DFT-PBEsol run on Ni3Al (trinickel aluminide) (space group No. 221), Ni randomly substituted for Al, defect site fraction 12.0/100 overall, 48% on Al sites, spin-polarized with FM initial guess finished: minimum Al–Al nearest-neighbor distance = 3.45 Å, closest Al···Ni contact = 2.45 Å, minimum Ni–Ni nearest-neighbor distance = 2.43 Å
DFT-PBEsol run on a-Ti36Al24O40, melt-quench model (remark: its elements have begun to separate, so it may depend on the cell's size; not fully relaxed; a learned potential made the glass) finished: d_min(Al–Al) = 2.46 Å, smallest distance between aluminum and titanium atoms = 2.50 Å, smallest distance between aluminum and oxygen atoms = 1.72 Å, d_min(Ti–Ti) = 2.54 Å, smallest distance between titanium and oxygen atoms = 1.78 Å, d_min(O–O) = 2.33 Å